DFT results

With HSE06, we obtain for a pair made of an yttrium atom occupying an aluminum lattice site and a zinc atom occupying an aluminum lattice site in w-AlN (charge +1, spin 1, about C1 symmetry, nucleus: N with 3 Al at 1.86 to 1.90 Å and 1 Zn at 1.93 Å, 2.95 Å from the atom with the most spin) an a_iso(¹⁴N) of 3.94 MHz, a ¹⁴N anisotropic hyperfine constant b (A∥ = a + 2b) of 4.23 MHz, a C_Q(¹⁴N) of 1.81 MHz, a η_Q of 0.32, a spin density integrated over the atom's Voronoi cell of 0.195 electrons and a PAW-sphere s spin population of the atom of 0.006 electrons.